First-principles data

| Compound | System | Method | Remark | Result |
|---|---|---|---|---|
| aqueous species Ce(CHO₂)(H₂O)₇²⁺ | dodecahedral, doublet, ligand bound by 1 carboxyl O; ligand, in any protonation state: formate | B3LYP-D4/C-PCM with no outer waters | - | bond length from Ce to the ligand's carboxyl O 2.433 Å; shortest bond length from Ce to water 2.545 Å; longest bond length from Ce to water 2.616 Å |
| the aqueous cleavage of the Si-P bond of Si(OH)3-PH2 (a cluster model of phosphorus-doped silicon) by water | 3 further explicit waters, in pure water, associative path | r²SCAN-D4/SMD//B3LYP-D4 | this method missed its lab check | Gibbs energy of the reactant complex relative to the separated reactants (25 °C) 6.6 kJ/mol; Gibbs energy of the first transition state relative to the separated reactants (Si-O forms, 25 °C) 55.0 kJ/mol; Gibbs energy of the first intermediate relative to the separated reactants (adduct, 25 °C) 49.4 kJ/mol; Gibbs energy of the second transition state relative to the separated reactants (Si-P breaks and H transfer, 25 °C) 77.6 kJ/mol; Gibbs energy of the second intermediate relative to the separated reactants (with the bond broken and a new group on the center, 25 °C) 44.2 kJ/mol; Gibbs energy of the third transition state relative to the separated reactants (H transfer, 25 °C) 54.8 kJ/mol |
| Si(110) surface with all other sites capped by H | band of the symmetric B-Cl stretch of Cl bonded to B (mixed with the motion of the slab's own bonds; Si-B stretch of B bonded to two Cl and Si; the lower in wavenumber of 2 such; one mode per cell) at the reacting site after the step BCl3(g) → BCl2* + Cl* (at two bonded surface atoms (bare Si and bare Si)), 1.3 nm² cell | rev-vdW-DF2 | the product may have lower forms | mean length of the stretching bonds 1.755 Å |
| GaN (wurtzite), Be content 8.33% and Hf content 8.33% of cation sites | stress-free, one quasi-random Ga40Be4Hf4N48 cell, single domain | DFT (LDA) | not checked against measurements | elastic constant C11 338 GPa; elastic constant C12 136 GPa; elastic constant C13 112 GPa; elastic constant C33 354 GPa; elastic constant C44 87 GPa |